Computed values

IrAgCu2Al4 (space group P3m1), neutral antisite Al on the Ir sublattice, 32-atom supercell, elemental reference states | r²SCAN | formation energy 3.3 eV